r2SCAN+rVV10 gives Al(111) (Fm-3m) grown on HfZrO4(10-2) (P21) [ferroelectric hafnia (210)] a shortest interfacial contact distance of 1.84 Å and an interfacial dipole shift of 0.865 eV.